DFT results

At the transition-state theory on ωB97M-V//r2SCAN+rVV10 level, the reaction O-H* + Si2Cl6 → O-Si(SiCl3)Cl2* + HCl at a full inhibitor layer of (dimethylamino)trimethylsilane (bound by SiMe3(NMe2) + H* → SiC3H9* + C2H7N; 2.8 per nm²) on non-crystalline SiO2 with 4.1 surface OH groups per square nanometer (1.45 nm² cell, gas at 10 Pa) (remark: not checked against measurements; one patch of a glass that a learned potential made; the slab has a lower form; with estimated vibrations) shows a log10 of the rate constant from the adsorbed state in s⁻¹ at 400 °C of -5.9.